Computed values

PW91 predicts that NaAg2 [Fd-3m, #227] (at 2.5 GPa) has a bulk modulus of 68 GPa.

AM05 predicts that Heusler LiPd2Si has a bulk modulus of 159 GPa.

GGA-PBEsol predicts that Heusler Ni2MgSn has a bulk modulus of 129 GPa.

SevenNet-l3i5 (machine-learned potential) predicts that Zn3SSeTe [P3m1, #156] has a bulk modulus of 53 GPa.

r2SCAN+rVV10 gives Sc3AlN4 [Pmmm, #47] a bulk modulus of 225 GPa.

GGA-PBEsol predicts that Cs5Cl3Br2 [Cmmm] has a bulk modulus of 17 GPa.

GGA-PBEsol gives InGa2B2N5 [I-4m2, #119] a bulk modulus of 228 GPa.

DFT-LDA gives face-centered cubic Ni a bulk modulus of 261 GPa. Experimentally, Ni (Fm-3m) has a bulk modulus of 188 GPa (fcc, 0 K).